{"formula": "In-for-W substitution in amorphous WSi2", "case": "mean value over the sites sampled", "xc": "r2SCAN", "remark": "not checked against measurements; a learned potential made the glass; some hops differ from the host atom's; only 1 site gave a value; sites were chosen for an easy hop of the host's atom", "activation energy of the vacancy hop relative to W's own (barrier difference less binding) [eV]": -2.42}